Calculated properties

Ba2Zn, (110) film, about 12 Å thick, with Hf for the outermost Ba by LDA => work function 3.8 eV